[ωB97X-D3(BJ)] gaseous Sn(NH2)2⁺, doublet, cation of: diamidotin: smallest tin–nitrogen internuclear separation (central atom to ligand) = 1.968 Å, longest centre–ligand distance r_max(Sn–N) = 2.304 Å, angle N-Sn-N = 89 °
[PBE0-D3(BJ)] gaseous Sn(NEt2)4: shortest Sn–N bond distance between the central atom and a ligand = 2.021 Å, longest Sn–N coordination distance at the Sn center = 2.047 Å, IAO atomic charge at the Sn centre = 1.44 e, q_Bader(Sn), central atom = 2.17 e
[PBE0-D3(BJ)] gaseous [Sn(NEtMe)2]2: shortest Sn–N bond distance between the central atom and a ligand = 2.068 Å, longest Sn–N coordination distance at the Sn center = 2.286 Å, IAO atomic charge at the Sn centre = 0.64 e, q_Bader(Sn), central atom = 1.16 e, d(M···M), M = central atom = 3.449 Å